With DFT (r2SCAN), we obtain for a (010) slab of orthorhombic Rh₂BaGe₄S₆ (Pbca) an E_vac − E_VBM of 2.36 eV.

Calculations on tetragonal SnHgCuAgSe₄ (I4̄) with the study of doping limits (r²SCAN+rVV10, against HSE06's band edges) yield a depth of the n-type pinning level below the bottom of the conduction band of -0.18 eV and a p-type doping limit above the VBM of 0.14 eV.

Calculations on cubic CrW₃ (Fm3̄m) with DFT (r2SCAN) yield a max. atomic moment of 0.50 μB, a μ_0M_s of 0.05 T, a modulus of the electron spin polarization P(E_F) of 23 % and an energy change from FM to the most stable non-FM ordering of 8 meV per magnetic atom.

Calculations on a (112̄2) slab of hexagonal GaAu₂Mg (P6₃/mmc) with r²SCAN+rVV10 yield a vacuum work function of 4.29 eV.

With DFT (r2SCAN), we obtain for alpha-MgLiP a heat of formation of -0.90 eV/atom.

Calculations on monoclinic V₃SrO₈ (C2/m) with hybrid DFT (HSE06) yield an atomic volume of 14.2 A^3/atom.

Calculations on cubic Sn₄Ni₃Th₃ (I4̄3d) with DFT (r2SCAN) yield an atomic volume of 22.6 A^3/atom.

With r²SCAN+rVV10, we obtain for triclinic IrBi₇As₈S₂₄ (P1) a net magnetization of 0.00 μB/atom.